Calculated properties

DFT (r2SCAN) gives Ta8Co (space group I4/mmm) an atomic volume of 17.1 Å3/atom.